DFT results

| crystal | symmetry | functional | remark | energy of mixing from Ta5Al and Zr5Al in the Cmmm structure [meV/atom] |
|---|---|---|---|---|
| Zr₂Ta₃Al | Cmmm | r2SCAN+rVV10 | doubtful: the cell and its end members may not have kept one structure | 125.0 |